DFT (r2SCAN) gives KSmPdO3 [C2/m] (remark: 4f moments left out) a net spin moment of 0.00 Bohr magnetons per atom.

DFT (PBE) gives Sc3AlN [Pm-3m] a mean atomic volume of 17.2 Å3/atom.

r2SCAN+rVV10 predicts that KLiMg2As2 [P4/nmm] has a net spin moment of 0.00 Bohr magnetons per atom.

r2SCANh predicts that RbLi3TiS4 [I222] has a calculated energy gap of 3.37 eV.